- reaction HfCpCl3* → HfCl3* + (Cp)* on Si-terminated HfSi(210) (axes b < c < a): rev-vdW-DF2 (remark: DFT didn't follow the whole path) transition-state Hf–C bond length for the bond being broken 3.24 Å, imaginary frequency of the transition state (magnitude, rigid slab) 81 cm⁻¹, net atomic Bader charges summed over the adsorbate in the transition state -0.87 e, change in forward activation energy on including zero-point energy -0.08 eV
- reaction Hf(cyclo[C(CH2)CHCHCHCH])(MeCp)* → Hf(MeCp)* + cyclo[C(CH2)CHCHCHCH]* on Hf/N-terminated HfN(100): rev-vdW-DF2 (remark: the barrier may be far too high, as the path may not begin at the reactant's lowest pose; DFT didn't follow the whole path) transition-state Hf–C bond length for the bond being broken 3.41 Å, imaginary frequency of the transition state (magnitude, rigid slab) 72 cm⁻¹, net atomic Bader charges summed over the adsorbate in the transition state -1.01 e, change in forward activation energy on including zero-point energy -0.01 eV